First-principles data

According to LDA, the (11-20) surface of MgZnO2 in R-3m (5.9 Å film) has a nearest-neighbor distance averaged over all atoms of 1.985 angstrom, a geometric slab thickness excluding atomic radii of 4.378 angstrom and a minimum distance between any two atoms of 1.971 angstrom.

At the PBEsol level, a (100)-oriented surface of orthorhombic TiLaSi₂ in Pmn2₁ (3.7 Å thick film) shows a nearest-neighbor distance averaged over all atoms of 2.549 angstrom, a geometric slab thickness excluding atomic radii of 2.413 angstrom and a minimum distance between any two atoms of 2.370 angstrom.

At the PBE+D3(BJ) level, a nanosheet of rhombohedral Bi₂Te₃ in R-3m (N = 3 layers) shows a nearest-neighbor distance averaged over all atoms of 3.095 angstrom, a distance between the outermost atomic planes of 27.83 angstrom and a mean interlayer distance of 10.14 angstrom.

At the PBEsol level, a (110)-oriented surface of rock-salt LaSe in Fm-3m (4.3 Å thick film) shows a nearest-neighbor distance averaged over all atoms of 2.883 angstrom, a geometric slab thickness excluding atomic radii of 2.407 angstrom and a minimum distance between any two atoms of 2.883 angstrom.

According to r2SCAN, a (110)-oriented surface of cubic PdAsSe in P2₁3 (8.6 Å thick film) has a nearest-neighbor distance averaged over all atoms of 2.413 angstrom, a geometric slab thickness excluding atomic radii of 8.515 angstrom and a minimum distance between any two atoms of 2.336 angstrom.

According to PBEsol, a (100) film of Fe4Ni (about 12 Å thick ({211} on the underlying cubic axes), with Mn for the outermost Fe) has a nearest-neighbor distance averaged over all atoms of 2.392 angstrom, a distance between the outermost atomic planes of 9.889 angstrom and a distance from a substituted site to the nearest host atom in the film of 2.413 angstrom.

According to r2SCAN, a (11-20)-oriented surface of trigonal Sn₂GeSeTe₂ in P3m1 (4.3 Å thick film) has a nearest-neighbor distance averaged over all atoms of 2.763 angstrom, a geometric slab thickness excluding atomic radii of 2.035 angstrom and a minimum distance between any two atoms of 2.573 angstrom.

At the PBE+D3(BJ) level, a sheet of 2H-LaBr2 in P63/mmc (1 layer) shows a nearest-neighbor distance averaged over all atoms of 3.044 angstrom, a distance between the outermost atomic planes of 3.859 angstrom and a lattice parameter a of 4.077 angstrom.